Y2SiTe (P4/mmm) / hybrid DFT (HSE06) (remark: without LO-TO splitting) / ω_max(Γ): 234 1/cm